| compound | space group | system | method | remark | result |
|---|---|---|---|---|---|
| amorphous In-Ga-O with In:Ga = 2:1 | - | O atom (bonded to 2 In and 1 Ga; 3.72 Å from the defect) at interstitial H (charge -1; as H on metal; nearest metals In at 1.7 Å, Ga at 2.6 Å, In at 2.8 Å, In at 3.0 Å and In at 3.4 Å) | LAK on r2SCAN geometries | such values missed their lab check; a learned potential made the glass; usually not the lowest form at this charge; includes a lasting rearrangement of the glass | C_Q (e²qQ/h) of ¹⁷O 4.35 MHz |
| first intermediate of Si-N bond cleavage by H3PO4 in the silicon nitride cluster model SiF3-NHSi(OH)3 in water | - | 3 further explicit waters, etchant at 1 mol/L, associative path; at this point: adduct | ωB97M-V/SMD//B3LYP-D4 | - | WBI of the Si–N bond to the leaving group 0.78; IAO charge on the central Si atom 1.98 e; IAO charge on the leaving N -1.22 e; Si-O Wiberg bond order (new bond) 0.44 |
| amorphous InGaZnO_x (In/Ga/Zn molar ratio 2/3/1) | - | O atom (bonded to 3 Ga; 3.52 Å from the defect) at an O vacancy (charge +2; the missing O was bonded to 2 In and 2 Ga; nearest metals Ga at 2.2 Å, In at 2.4 Å, In at 2.5 Å, Ga at 3.0 Å and Ga at 3.3 Å) | LAK on r2SCAN geometries | such values missed their lab check; a learned potential made the glass | C_Q (e²qQ/h) of ¹⁷O 5.22 MHz |
| amorphous In-Ga-O with In:Ga = 1:5 | - | O atom (bonded to 1 In and 2 Ga; 2.89 Å from the defect) at an O vacancy (charge 0; the missing O was bonded to 3 Ga; nearest metals Ga at 1.4 Å, Ga at 1.6 Å, Ga at 2.8 Å, Ga at 3.2 Å and Ga at 3.4 Å) | LAK on r2SCAN geometries | such values missed their lab check; a learned potential made the glass; the sign means little, as η is near 1 | C_Q (e²qQ/h) of ¹⁷O 4.40 MHz |
| SiHCH3* → SiCH3* + H* on the Si/Ti-terminated C54-TiSi2(131) surface (lattice parameters a < b < c) | - | - | r2SCAN+rVV10//rev-vdW-DF2 | not checked against measurements | ΔE_rxn (species adsorbed separately) 0.11 eV |
| Si→Mn substitution at the coincident-site-lattice interface of C54 TiSi2(001) and Ru(0001) | - | one solute atom per 0.79 nm², matched at 1:3 surface cells, rotated by 29.9°, Ru strained by 2% and 1.4%, with a the shortest axis and c the longest | GGA-PBEsol | the same calculation in r2SCAN missed its lab check; an idealized interface, with no sites tried inside the Ru; the conductor would break within itself first | change in Griffith work of interfacial separation per solute atom (Rice-Wang, negative if embrittling), solute on the ruthenium fracture surface 0.70 eV |
| rhombohedral LaAlO3 | R-3c | Mg on Al's site next to a vacancy of O, in its lowest form at each charge | DD-r2SCAN | rough, as the host's stress is far from linear; the supercell may bias an open shell's anisotropy; not checked against measurements | lowest principal value of the force dipole tensor at defect charge q = 0 (positive when it dilates the crystal) 2.6 eV; intermediate eigenvalue of the elastic dipole tensor in charge state 0 (positive for lattice expansion) 7.4 eV; P_1 in the 0 charge state (elastic dipole principal values ordered P_1 ≥ P_2 ≥ P_3, positive for dilatation of the crystal) 7.8 eV |
| ordered In0.5Ga0.5As | - | lattice As atom given an initial recoil energy, CuAu-ordered zinc blende structure, bonded to 2 Ga and 2 In, 144-atom cell at 0 K, kicked about 3° off [1-11], 5° from pointing at a bonded neighbour, on a line that passes 0.2 Å from the Ga atom 2.5 Å ahead, one trajectory after a recoil of 9.95 eV | HSE06 on r2SCAN geometries | not checked against measurements | trajectory's peak potential energy above that of the defect-free crystal 8.18 eV |
| elementary step H2O2* → 2 OH* on an Rh(111) slab with 1.9 EtCp/nm² precoverage | - | 1.57 nm² cell | harmonic transition-state theory on optB88-vdW//rev-vdW-DF2 | the same calculation in rev-vdW-DF2 missed its lab check on clean surfaces' barriers; any barrier to entering the layer is left out | log10 of the unblocked reaction probability per gas-surface encounter at 300 °C (no blocking by the layer) 0.0 |
| (101) surface of α-cristobalite SiO2 with a single-silanol density of 4.9 nm⁻² | - | N atom (in C10H24N3O3W; bonded to C and W; one of 2 alike) of the adsorbed product of the step O-W(NtBu)2(NMe2)* + O3 → O-W(NtBu)2(NMeCH2-OOOH)* (earlier: W(NtBu)2(NMe2)2 binds at O-H and loses NMe2 as HNMe2), coverage 0.61 per nm² | HSE06 ΔSCF on r2SCAN+rVV10 geometries | not checked against measurements; the product may have lower forms | core-level N 1s binding-energy shift (relative to N bonded to C and W in gaseous W(NtBu)2(NMe2)2) 0.85 eV |
| gas-phase ligand exchange Cu(P(CH3)3)(acac) + Zn(C2H5)2 → Cu(P(CH3)3)(C2H5) + Zn(C2H5)(acac) | - | acac: acetylacetonate | ωB97M-V//ωB97X-D3(BJ) | not checked against measurements | enthalpy of reaction at 298 K 7.2 kJ/mol; molar Gibbs energy change on reaction at 100 °C and a pressure of 1 bar 5.8 kJ/mol; molar Gibbs energy change on reaction at 200 °C and a pressure of 1 bar 5.4 kJ/mol; molar Gibbs energy change on reaction at 300 °C and a pressure of 1 bar 5.0 kJ/mol; molar Gibbs energy change on reaction at 400 °C and a pressure of 1 bar 4.6 kJ/mol |
| amorphous In-Ga-Zn oxide (In:Ga:Zn = 1:2:1) | - | In atom (bonded to 5 O at 2.06 to 2.30 Å), defect-free, quenched sample 7 | r²SCAN | such values missed their lab check, which had only other elements; a learned potential made the glass | C_Q (e²qQ/h) of ¹¹⁵In 233 MHz; quadrupolar asymmetry parameter η_Q 0.27 |
| the reaction 1/2 [NiCl2]2(g) + 2/3 SiH3CH3(g) → Ni(s) + 2/3 SiCl3CH3(g) + H2(g) | - | - | optB88-vdW//rev-vdW-DF2 | this method missed its lab check, putting depositions too far uphill | ΔE_el for the reaction -2.55 eV; reaction free energy at 200 °C with each gas at 1 bar -2.59 eV; reaction free energy at 300 °C with each gas at 1 bar -2.59 eV; reaction free energy at 400 °C with each gas at 1 bar -2.59 eV |
| AlRh | Pm-3m | in tension along [111], other stresses relaxed | r²SCAN | - | minimum acoustic wave modulus ρv_min² (10% strain in tension) 55.4 GPa; minimum acoustic wave modulus ρv_min² (15% strain in tension) 27.8 GPa |
| 4H-SiC | - | Zn incorporated on the Si sublattice, 4H polytype, charge -1, spin 1/2, on the hexagonal site of Si, about Cs symmetry, nucleus: C with 4 Si at 1.88 to 1.90 Å, 6.32 Å from the atom with the most spin, mean of 2 alike | r2SCAN on HSE06 geometries | in a test radical the isotropic part was over 25% off the all-electron value | isotropic ¹³C hyperfine coupling constant 6.26 MHz; axial component b of the carbon-13 hyperfine tensor (A∥ = a + 2b) 2.94 MHz |
| wurtzite AlN with Sr on 25% of the cation sites and Ge on 25% of the cation sites | - | stress-free, one quasi-random Al24Sr12Ge12N48 cell | HSE06 on r2SCAN+rVV10 geometries | this method missed its lab check | calculated band gap E_g (counting any defect levels) 1.99 eV |
| rhombohedral NbLiO3 | R3c | Ir incorporated on the Nb sublattice | G₀W₀@r2SCAN + r2SCAN relaxation energies | spin-orbit coupling matters here, and is left out; less sure for a partly filled d or f shell; a charge may not be stable; the host's gap is unsure; not converged with the cell's size; not checked against measurements | (+4/+3) CTL above the VBM 0.82 eV |
| GaN | - | Fe–Li defect pair (Fe_Ga–Li_Ga), charge +1, spin 3, about Cs symmetry, nucleus: N with 1 Fe at 1.84 Å, 2 Ga at 1.96 Å and 1 Li at 2.04 Å, 1.84 Å from the atom with the most spin | r2SCAN on HSE06 geometries | may be spin-contaminated | ¹⁴N nuclear quadrupole coupling constant 2.27 MHz; net unpaired spin inside the atomic Voronoi polyhedron -0.015 electrons |
| wurtzite AlN | P63mc | Cd on Al's site, charge 0, spin 1/2, about C3v symmetry | DD-PBE0 on HSE06 geometries | - | N↑ − N↓ summed over all Al atoms 0.00 electrons; N↑ − N↓ summed over all Cd atoms 0.05 electrons; N↑ − N↓ summed over all N atoms 0.95 electrons |
| rutile GeO2 | P42/mnm | Ru on Ge's site, with the pure elements as reservoirs | rev-vdW-DF2 with HSE06 band edges | not checked against measurements | midgap formation energy 2.48 eV; equilibrium charge state for a mid-gap Fermi level 0.00 e |
| gas-phase dissociation AsMe2(NEt2)⁺ → AsMe2⁺ + NEt2 | - | - | ωB97M-V//ωB97X-D3(BJ) | not checked against measurements | 0 K dissociation energy 2.96 eV |
| first transition state of HF-mediated Si-N bond cleavage in Si(OH)3-NHSi(NH2)3 (silicon nitride cluster) with H3O⁺ present, in water | - | 3 further explicit waters, etchant at 1 mol/L, its parts already together, associative path; at this point: Si-F forms | ωB97M-V/SMD//B3LYP-D4 | - | WBI of the Si–N bond to the leaving group 0.69; IAO charge on the central Si atom 1.89 e; IAO charge on the leaving N -1.19 e; Wiberg bond index of the forming Si–F bond 0.19 |
| amorphous In-Ga-O with In:Ga = 1:1 | - | Ga atom (bonded to 4 O; 2.53 Å from the defect) at an O vacancy with one H 2.1 Å away (charge -1; as H on metal; the missing O was bonded to 1 In and 2 Ga; the metals nearest to the vacant site are Ga at 1.4 Å, In at 1.7 Å, Ga at 2.5 Å, Ga at 3.4 Å and Ga at 3.4 Å) | HSE06 on r2SCAN geometries | such values missed their lab check; a learned potential made the glass; the structure isn't a minimum in HSE06; metals trap two of the electrons, and in HSE06 such forms are almost never as stable as charge +1 | C_Q(⁷¹Ga) -17.7 MHz |
| pristine Ir(111) | - | W atom (bonded to 5 Cl, and to 3 Ir of the surface) of intact adsorbed WCl5, coverage 0.98 per nm² | r2SCAN ΔSCF on r2SCAN+rVV10 geometries | not checked against measurements; about the mean of a spin-split line; less sure for a transition metal in a compound | work-function-corrected W 4f7/2 binding energy shift vs. W with 6 bonded F neighbours in WF6 vapour (Φ of the adsorbate-free surface added) -7.87 eV; initial-state W 4f7/2 binding energy shift (vs. W bound to 6 F in gaseous WF6, work function of the adsorbate-free surface added) -3.63 eV; final-state (FS) term of the W 4f7/2 CLS (ref. W bound to 6 F in WF6 gas, adsorbate-free surface WF added) -4.24 eV |